Simulation summary

r²SCAN run on Ca13Nb3Si8O36 in P1 finished: net moment = 0.02 μB per atom
r²SCAN run on barium ytterbium copper phosphide (BaYbCu2P2) in No. 164 finished: net moment = 0.00 μB per atom
r²SCAN run on cesium technetium fluoride (Cs2TcF7) in No. 15 finished: net moment = 0.00 μB per atom
r2SCAN+U run on Ca2ZnPuO6 in P21/c finished: net moment = 0.00 μB per atom